Simulation summary

With WC, we obtain for Na2Li2BaP2 in R-3m a lowest zone-center optical phonon frequency (negative if imaginary) of 84.75 1/cm.